Calculated properties

Formula & Symmetry & System & Method & Remark & Result \\
\hline
Ni$_2$Si & Pnma & - & TASK & not checked against measurements & product ρλ of resistivity and mean free path (constant mean free path, along a) 10.5 ×10⁻¹⁶ Ω m²; product ρλ of resistivity and mean free path (constant mean free path, along b) 11.2 ×10⁻¹⁶ Ω m²; product ρλ of resistivity and mean free path (constant mean free path, along c) 12.4 ×10⁻¹⁶ Ω m²; product ρλ of resistivity and mean free path (constant mean free path, averaged over directions) 11.3 ×10⁻¹⁶ Ω m² \\
YMgCu4 & F-43m & - & DFT-r2SCAN & not checked against measurements & product ρλ of resistivity and mean free path (constant mean free path) 13.2 ×10⁻¹⁶ Ω m² \\
Ca$_2$Rh$_5$B$_4$ & Fmmm & r2SCAN-relaxed structure, a < b < c & DFT-HSE06 & - & product ρλ of resistivity and mean free path (constant mean free path, along a) 20.0 ×10⁻¹⁶ Ω m²; product ρλ of resistivity and mean free path (constant mean free path, along b) 21.5 ×10⁻¹⁶ Ω m²; product ρλ of resistivity and mean free path (constant mean free path, along c) 16.6 ×10⁻¹⁶ Ω m²; product ρλ of resistivity and mean free path (constant mean free path, from the conductivity's mean over directions) 19.1 ×10⁻¹⁶ Ω m² \\
Mg$_5$Tl$_2$ & Ibam & crystal structure from r2SCAN, cell edges c, a, b in order of increasing length & LAK & - & product ρλ of resistivity and mean free path (constant mean free path, along a) 16.5 ×10⁻¹⁶ Ω m²; product ρλ of resistivity and mean free path (constant mean free path, along b) 15.0 ×10⁻¹⁶ Ω m²; product ρλ of resistivity and mean free path (constant mean free path, along c) 15.9 ×10⁻¹⁶ Ω m²; product ρλ of resistivity and mean free path (constant mean free path, from the conductivity's mean over directions) 15.8 ×10⁻¹⁶ Ω m² \\
Sc$_5$Rh$_2$In$_4$ & Pbam & crystal structure from r2SCAN, cell edges c, a, b in order of increasing length & DFT-r2SCAN & - & product ρλ of resistivity and mean free path (constant mean free path, along a) 30.9 ×10⁻¹⁶ Ω m²; product ρλ of resistivity and mean free path (constant mean free path, along b) 33.4 ×10⁻¹⁶ Ω m²; product ρλ of resistivity and mean free path (constant mean free path, along c) 14.3 ×10⁻¹⁶ Ω m²; product ρλ of resistivity and mean free path (constant mean free path, from the conductivity's mean over directions) 22.7 ×10⁻¹⁶ Ω m² \\
MgAg2In & Fm-3m & - & DFT-HSE06 & not checked against measurements; the lattice has imaginary phonons at 295 K in one or more functionals & product ρλ of resistivity and mean free path (constant mean free path) 12.2 ×10⁻¹⁶ Ω m² \\
Ti$_3$B$_4$ & Immm & r2SCAN-relaxed structure, a < b < c & LAK & - & product ρλ of resistivity and mean free path (constant mean free path, along a) 8.68 ×10⁻¹⁶ Ω m²; product ρλ of resistivity and mean free path (constant mean free path, along b) 19.6 ×10⁻¹⁶ Ω m²; product ρλ of resistivity and mean free path (constant mean free path, along c) 22.2 ×10⁻¹⁶ Ω m²; product ρλ of resistivity and mean free path (constant mean free path, from the conductivity's mean over directions) 14.2 ×10⁻¹⁶ Ω m² \\
CrB-type SrSi & - & crystal structure from r2SCAN, cell edges c, a, b in order of increasing length & LAK & - & product ρλ of resistivity and mean free path (constant mean free path, along a) 59.6 ×10⁻¹⁶ Ω m²; product ρλ of resistivity and mean free path (constant mean free path, along b) 111 ×10⁻¹⁶ Ω m²; product ρλ of resistivity and mean free path (constant mean free path, along c) 33.6 ×10⁻¹⁶ Ω m²; product ρλ of resistivity and mean free path (constant mean free path, from the conductivity's mean over directions) 54.0 ×10⁻¹⁶ Ω m² \\
Li2AuGa & F-43m & - & LAK & not checked against measurements & product ρλ of resistivity and mean free path (constant mean free path) 8.93 ×10⁻¹⁶ Ω m² \\
LiIr & P$\bar{6}$m2 & - & TASK & not checked against measurements & product ρλ of resistivity and mean free path (constant mean free path, along a) 5.36 ×10⁻¹⁶ Ω m²; product ρλ of resistivity and mean free path (constant mean free path, along c) 1220 ×10⁻¹⁶ Ω m²; product ρλ of resistivity and mean free path (constant mean free path, averaged over directions) 8.02 ×10⁻¹⁶ Ω m² \\
A15 Nb3Os & Pm-3n & r2SCAN structure & DFT-PBEsol & - & product ρλ of resistivity and mean free path (constant mean free path) 10.8 ×10⁻¹⁶ Ω m² \\
ScOs2 & P63/mmc & - & DFT-PBEsol & not checked against measurements & product ρλ of resistivity and mean free path (constant mean free path, along a) 16.4 ×10⁻¹⁶ Ω m²; product ρλ of resistivity and mean free path (constant mean free path, along c) 5.88 ×10⁻¹⁶ Ω m²; product ρλ of resistivity and mean free path (constant mean free path, averaged over directions) 10.3 ×10⁻¹⁶ Ω m² \\
Ta & Im-3m & r2SCAN structure & DFT-HSE06 & - & product ρλ of resistivity and mean free path (constant mean free path) 4.47 ×10⁻¹⁶ Ω m² \\
Ir$_3$Sn$_7$ & Im$\bar{3}$m & DFT-r2SCAN optimised crystal structure & DFT-r2SCAN & - & product ρλ of resistivity and mean free path (constant mean free path) 147 ×10⁻¹⁶ Ω m² \\
CaPtIn$_2$ & Cmcm & r²SCAN geometry, a < c < b setting & LAK & - & product ρλ of resistivity and mean free path (constant mean free path, along a) 15.1 ×10⁻¹⁶ Ω m²; product ρλ of resistivity and mean free path (constant mean free path, along b) 22.0 ×10⁻¹⁶ Ω m²; product ρλ of resistivity and mean free path (constant mean free path, along c) 12.1 ×10⁻¹⁶ Ω m²; product ρλ of resistivity and mean free path (constant mean free path, from the conductivity's mean over directions) 15.5 ×10⁻¹⁶ Ω m² \\
V$_2$H & I4$_1$/amd & DFT-r2SCAN optimised crystal structure & LAK & - & product ρλ of resistivity and mean free path (constant mean free path, along a) 6.98 ×10⁻¹⁶ Ω m²; product ρλ of resistivity and mean free path (constant mean free path, along c) 10.3 ×10⁻¹⁶ Ω m²; product ρλ of resistivity and mean free path (constant mean free path, from the conductivity's mean over directions) 7.82 ×10⁻¹⁶ Ω m² \\
Ca$_6$Ag$_{16}$N & Im$\bar{3}$m & DFT-r2SCAN optimised crystal structure & DFT-r2SCAN & - & product ρλ of resistivity and mean free path (constant mean free path) 25.7 ×10⁻¹⁶ Ω m² \\
Cu$_5$Sn$_2$Te$_7$ & C2 & relaxed using the r2SCAN functional, b the shortest axis and a the longest & DFT-HSE06 & without dispersion, so weakly bound layers or chains may lie too far apart & product ρλ of resistivity and mean free path (constant mean free path, from the conductivity's mean over directions) 44.6 ×10⁻¹⁶ Ω m² \\
Pt$_3$Tl$_2$ & P6$_3$/mmc & DFT-r2SCAN optimised crystal structure & LAK & - & product ρλ of resistivity and mean free path (constant mean free path, along a) 64.3 ×10⁻¹⁶ Ω m²; product ρλ of resistivity and mean free path (constant mean free path, along c) 74.3 ×10⁻¹⁶ Ω m²; product ρλ of resistivity and mean free path (constant mean free path, from the conductivity's mean over directions) 67.3 ×10⁻¹⁶ Ω m² \\
Li2MgIn & Fm-3m & r2SCAN structure & LAK & - & product ρλ of resistivity and mean free path (constant mean free path) 11.6 ×10⁻¹⁶ Ω m² \\
ZrReSi & P$\bar{6}$2m & DFT-r2SCAN optimised crystal structure & r2SCAN with spin–orbit coupling & - & product ρλ of resistivity and mean free path (constant mean free path, along a) 67.7 ×10⁻¹⁶ Ω m²; product ρλ of resistivity and mean free path (constant mean free path, along c) 19.4 ×10⁻¹⁶ Ω m²; product ρλ of resistivity and mean free path (constant mean free path, from the conductivity's mean over directions) 37.0 ×10⁻¹⁶ Ω m² \\
Sc4Ru7Ge6 & Im-3m & r2SCAN structure & r2SCAN with spin–orbit coupling & - & product ρλ of resistivity and mean free path (constant mean free path) 28.6 ×10⁻¹⁶ Ω m² \\
KZrS$_2$ & R$\bar{3}$m & DFT-r2SCAN optimised crystal structure & LAK & the lattice has imaginary phonons at 295 K in one or more functionals & product ρλ of resistivity and mean free path (constant mean free path, along a) 13.8 ×10⁻¹⁶ Ω m²; product ρλ of resistivity and mean free path (constant mean free path, along c) 210 ×10⁻¹⁶ Ω m²; product ρλ of resistivity and mean free path (constant mean free path, from the conductivity's mean over directions) 20.0 ×10⁻¹⁶ Ω m² \\
hexagonal ReB$_2$ & - & DFT-r2SCAN optimised crystal structure & LAK & - & product ρλ of resistivity and mean free path (constant mean free path, along a) 17.8 ×10⁻¹⁶ Ω m²; product ρλ of resistivity and mean free path (constant mean free path, along c) 6.28 ×10⁻¹⁶ Ω m²; product ρλ of resistivity and mean free path (constant mean free path, from the conductivity's mean over directions) 11.0 ×10⁻¹⁶ Ω m² \\